Computed values

ScHfPd6 intermetallic [P63/mmc] / r2SCAN / bulk modulus: 177 GPa